Q: What does DFT (r2SCAN) give for the (11-20) In5Te2SeS2 surface (R-3m) (thickness t = 4.1 Å) (remark: doubtful)?
A: The N(E) within ~0.2 eV of EF is 0.093 states/eV per atom.

Task: estimate the HSE12+SOC result for the (1 0 1) Zr4CoPt surface (P4/mcc) (thickness t = 8.3 Å).
Answer: N(E) within ~0.2 eV of EF 0.611 states/eV per atom

Q: What does optB88-vdW give for Ti4Nb4Mo4Co3Cu (P-43m) (remark: doubtful: it includes the strain energy of another functional's geometry)?
A: The formation energy referenced to the F-43m phases of TiNbMoCo and TiNbMoCu is 9.658 meV atom⁻¹.

Task: estimate the hybrid DFT (HSE06) result for Zr2CoPtCu2Al2 (P-4m2).
Answer: N(E) within ~0.4 eV of EF 0.455 states/eV per atom

Task: estimate the DFT (r2SCAN) result for a neutral missing W atom (site 1 of 2) in TaW4N5 (P-6m2) (40-atom simulation cell).
Answer: average nearest-neighbor outward relaxation at the defect site 0.035 Å and max. displacement of host atoms 0.187 Å

Q: What does DFT (LDA) give for the (1 0 0) Pb4S2SeTe surface (C2/m) (thickness t = 21.1 Å)?
A: The ionization potential is 5.22 eV.

Task: estimate the DFT-PBEsol result for Ba2SrGe6 (Immm).
Answer: volume per atom 29.2 Å³ per atom

Task: estimate the DFT (r2SCAN) result for a neutral missing Zn atom (site 3 of 4) in Mg3Zn4S2Se5 (R3m) (42-atom simulation cell).
Answer: average nearest-neighbor outward relaxation at the defect site -0.039 Å and max. displacement of host atoms 0.079 Å